DFT results

- Hg4Te2SeS in I-42m: r2SCAN+rVV10 (remark: has imaginary modes) most imaginary phonon frequency -14 cm-1
- Hg4TeSe3 in Pmn2_1, No. 31: r2SCAN+rVV10 (remark: has imaginary modes) most imaginary phonon frequency -6 cm-1